Computed values

[r2SCAN meta-GGA] Ti-Nb compound TiNb3 (No. 225): site moments (Ti) = 0.69 μB